a film of Ga on GaAs(110) was studied in DFT (r2SCAN), where its γ_int equals 0.668 J/m2.
Within DFT (r2SCAN), a film of Lu on GaP(110) is found to have a γ_int of -2.74 J/m2.
Within DFT (r2SCAN), a film of Li on CdTe(001) is found to have a γ_int of -3.09 J/m2.
Be on InP(001) was studied in DFT (r2SCAN), where its γ_int equals 1.44 J/m2.
a film of PtSi on InAs(001) was studied in DFT (r2SCAN), where its γ_int equals 0.669 J/m2.
a film of Sb on CdZnTe2(110) was studied in DFT (r2SCAN), where its γ_int equals 0.590 J/m2.
the Cu/V metal–metal heterointerface was studied in DFT (r2SCAN), where its γ_int equals 0.600 J/m2 and its W_sep equals 3.61 J/m2.
a film of Be on AlGaSb2(110) was studied in DFT (r2SCAN), where its γ_int equals 1.64 J/m2.
Within DFT (r2SCAN), a film of BaSi on Si(111) is found to have a γ_int of 0.516 J/m2.
a film of IrGe on GaAs(110) was studied in DFT (r2SCAN), where its γ_int equals 0.892 J/m2.
Within DFT (r2SCAN), a film of Ti on Ge(110) is found to have a γ_int of -1.49 J/m2.
Within DFT (r2SCAN), a film of TiGe2 on Cd2SeTe(110) is found to have a γ_int of 0.933 J/m2.
a film of Cu on CdS(10-10) was studied in DFT (r2SCAN), where its γ_int equals 1.00 J/m2.
Within DFT (r2SCAN), Cr on InAlAs2(110) is found to have a γ_int of 1.49 J/m2.
Within DFT (r2SCAN), a film of Zr5Si3 on InGaAs2(110) is found to have a γ_int of -0.114 J/m2.
Within DFT (r2SCAN), a film of AuAl2 on GaP(110) is found to have a γ_int of 1.07 J/m2.
a film of Au on GaSb(110) was studied in DFT (r2SCAN), where its γ_int equals 0.438 J/m2.
Within DFT (r2SCAN), Ho on Ga2AsSb(001) is found to have a γ_int of -3.88 J/m2.
Within DFT (r2SCAN), a film of Ni2Si on InP(001) is found to have a γ_int of 1.15 J/m2.
Ga on Si(111) was studied in DFT (r2SCAN), where its γ_int equals 0.671 J/m2.
a film of TiSi2 on ZnS(001) was studied in DFT (r2SCAN), where its γ_int equals 0.864 J/m2.
a film of SrGe on Si(111) was studied in DFT (r2SCAN), where its γ_int equals 0.301 J/m2.
a film of Y on Ge(110) was studied in DFT (r2SCAN), where its γ_int equals -2.59 J/m2.
Within DFT (r2SCAN), a film of NiSi2 on CdSe(10-10) is found to have a γ_int of 0.991 J/m2.